crystal	system	method	remark	vertical IE [eV]	adiabatic ionisation energy to the rearranged cation [eV]	vertical first electron affinity [eV]	electron affinity (adiabatic) [eV]	vertical detachment energy of the anion [eV]
gaseous RuH2(CO)3	name: tricarbonyldihydridoruthenium	ωB97M-V//ωB97X-D3(BJ)	not checked against measurements	9.24	7.67	1.28	1.54	1.84